SnS, doped with 10^20.22 cm⁻³ Li, grown at 700 °C with anion share 1; HSE (33% exact exchange) defect energies in mass action; log10 of the p-type carrier density in 1/cm³ 20.23; log₁₀(compensating charge density/cm⁻³) 17.27
GaAs, doped with 10^20.7 cm⁻³ Zn and 10^18.7 cm⁻³ Te, grown at 1000 °C with anion share 0.7 and 10^−1.5 bar of hydrogen, annealed at 425 °C; our DFT code (r2SCAN); log10 of the p-type carrier density in 1/cm³ 20.70; log₁₀(compensating charge density/cm⁻³) 18.11; log₁₀ solid solubility (cm⁻³) 20.84; supersaturation of the dopant -0.106 eV
lithium-doped MgTe with a dopant concentration of 10^18 cm⁻³, grown at 1000 °C and anion share 0.4; VASP (PBEsol with hybrid band edges) (remark: an upper limit); log10 of the p-type carrier density in 1/cm³ 0.0000
WSe2, doped with 10^20.5 cm⁻³ Nb, grown at 1100 °C with anion share 0.5 and 10^0 bar of hydrogen, annealed at 800 °C; HSE06 defect energies in mass action; log10 of the p-type carrier density in 1/cm³ 20.50; log₁₀ solid solubility (cm⁻³) 21.05; supersaturation of the dopant -0.355 eV
Ge, doped with 10^19.9 cm⁻³ Ga, grown at 850 °C; HSE with exchange set by host (25% Si, 33% Ge); log10 of the p-type carrier density in 1/cm³ 19.90; acceptor binding energy 0.00983 eV
zinc-doped GaSb with a dopant concentration of 10^20.6 cm⁻³, grown at 700 °C and anion share 0.73; HSE (33% exact exchange) defect energies in mass action; log10 of the p-type carrier density in 1/cm³ 20.57
4H-SiC crystal grown in hydrogen (10^−1 bar, 2050 °C, anion share 1) with Al incorporated at 10^20.15 cm⁻³ and then heat-treated at 2050 °C; VASP (PBEsol with hybrid band edges) (remark: hydrogen from H2 or its compound with the anion, whichever gives it the lower chemical potential); log10 of the p-type carrier density in 1/cm³ 17.75; log₁₀(compensating charge density/cm⁻³) 17.85; supersaturation of the dopant -0.0177 eV
silicon containing 10^20.15 gallium atoms per cm³, grown in a 10^−1 bar hydrogen atmosphere at 520 °C and then heat-treated at 300 °C; VASP (PBEsol with hybrid band edges); log10 of the p-type carrier density in 1/cm³ 20.09; acceptor binding energy 0.0431 eV; log₁₀(compensating charge density/cm⁻³) 18.76; supersaturation of the dopant 0.638 eV